Computed values

compound  case  functional  remark  result
substrate-free ZrO₂ film 6 cation layers thick, cut parallel to the (100) plane of the antipolar Pbca crystal  indices referred to a 10.1 × 5.3 × 5.1 Å cell, 1 × (2 N substituting for 3 O) per 27 Å² surface cell on each side  PBEsol on r²SCAN+rVV10 geometries  not checked against measurements; the bare film is only metastable  energy to replace 3 O of the bare film with 2 N, using NH₃ and producing H₂O (negative if favored) 4.403 eV
unsupported 6-cation-layer (001) slab cleaved from ferroelectric o-Hf₀.₅Zr₀.₅O₂ (Pca21)  3 OH⁻ attached to the positive polar surface and 3 H⁺ to the negative one per 53 Å², 1×2 in-plane supercell, polar c axis, Hf planes alternating with Zr planes  PBEsol on r²SCAN+rVV10 geometries  not checked against measurements; includes the effect of the field from its faces' net charge; rough, as the bare film leaves this phase  energy of reaction of the pristine film with H₂O, per charge pair formed on its faces (negative if exothermic) -1.466 eV